Simulation summary

added bromine atom in amorphous Ti42Si8N50, mean over cells, at the most stable site | DFT (r2SCAN) (remark: a most stable site has a host atom moved to another place, and a lower one may have been missed; a learned potential made the glass) | shortest Br–host distance: 2.51 Å | number of nearest neighbours of Br: 5.3